DFT results

cubic MgNbIrCu in F-43m / DFT (r2SCAN) / bulk modulus: 176 GPa